r2SCAN+D4 run on Cl2GeSc2 (space group R-3m) finished: theoretical density = 3.43 g cm⁻³, E_compound − E_competing phases = -18 meV/atom
r²SCAN run on GeHNd (space group Cmcm) (remark: 4f moments left out) finished: net magnetization = 0.00 μB/atom